Calculated properties

We ran r2SCAN on the V_N-B_Ga complex in wurtzite gallium nitride (charge +1, C3v symmetry, local vibrational mode: the 3rd highest of 5, mostly of atoms other than the defect's B, 2-fold degenerate, in a phonon gap) and found that its highest single-atom kinetic energy fraction of the mode among 3 N neighbors at 1.53 Å from the defect B atom is 0.28, its fractional contribution to the mode's kinetic energy from the 2nd largest contributor of 3 nitrogen atoms 1.53 Å from the defect's boron is 0.28 and its proportion of the vibrational mode's kinetic energy carried by an N neighbour 1.53 Å away from the B of the defect (3rd greatest share of 3 such neighbours) is 0.27.